First-principles data

intermetallic Au3Ag3Sn2 (space group Pmm2), -1.6% uniaxial strain along [010]
functional: PET-OMAD-S (machine-learned potential)
energy relative to the unstrained cell: 1.023 meV/atom
uniaxial stress, positive in tension: -1.157 GPa

Ga7AlP3As5 (space group Cm), +3% uniaxial strain along [001]
functional: PET-OMAD-S (machine-learned potential)
energy relative to the unstrained cell: 6.313 meV/atom
uniaxial stress, positive in tension: 3.117 GPa

intermetallic LuRe6Sn6 (space group P6/mmm), -2.4% biaxial strain in the (0001) plane
functional: DFT (PBEsol)
remark: doubtful
energy relative to the unstrained cell: 26.89 meV/atom

potassium copper selenide K5CuSe3 (space group P-62m), -1.5% biaxial strain in the (0001) plane
functional: PET-OMat-S (machine-learned potential)
energy relative to the unstrained cell: 2.581 meV/atom
mean in-plane stress, positive in tension: -0.790 GPa

CuPt-type InGaP2, -3.6% biaxial strain in the (10-10) plane
functional: GFN1-xTB (tight binding)
energy relative to the unstrained cell: 26.46 meV/atom
mean in-plane stress, positive in tension: -4.980 GPa

2H-CuAlO2 (space group P63/mmc), -3% uniaxial strain along [0001]
functional: rigid-ion Morse (force field)
energy relative to the unstrained cell: 23.14 meV/atom
uniaxial stress, positive in tension: -25.95 GPa

α-Si3N4, -1.6% biaxial strain in the (0001) plane
functional: DFT (PBEsol)
energy relative to the unstrained cell: 8.045 meV/atom
mean in-plane stress, positive in tension: -7.727 GPa

α-quartz GeO2 (space group P3221), +2% biaxial strain in the (10-10) plane, other dimensions held
functional: PET-OMat-S (machine-learned potential)
energy relative to the unstrained cell: 3.667 meV/atom
mean in-plane stress, positive in tension: 1.954 GPa

gamma-GaSe (space group R3m), +2.4% biaxial strain in the (0001) plane
functional: PET-OMAD-S+D3(BJ) (machine-learned potential)
energy relative to the unstrained cell: 8.951 meV/atom
mean in-plane stress, positive in tension: 2.522 GPa

Sn3SiO8 (space group C2/m), -0.5% biaxial strain in the (001) plane
functional: rigid-ion Morse (force field)
energy relative to the unstrained cell: 0.629 meV/atom
mean in-plane stress, positive in tension: -1.837 GPa

mercury zinc selenide HgZnSe2 (space group P3m1), +2% uniaxial strain along [0001], other dimensions held
functional: DFT (PBE)
energy relative to the unstrained cell: 3.039 meV/atom
uniaxial stress, positive in tension: 1.711 GPa

Nd2O2Se (space group P-3m1), -2% biaxial strain in the (0001) plane
functional: PET-OMat-S (machine-learned potential)
energy relative to the unstrained cell: 9.650 meV/atom
mean in-plane stress, positive in tension: -4.030 GPa